When Sr2TaVO6 (space group C2/m) (gap: own, wavelength: 589, thickness: 500) is calculated with r2SCAN+U with independent particles and r2SCAN+U's gap, the abs. coeff. (589 nm) is 0.04 per μm, the theoretical maximum solar cell efficiency for a film 500 nm thick is 12.5 % and the high-frequency dielectric constant ε∞ in the independent-particle approximation is 5.30.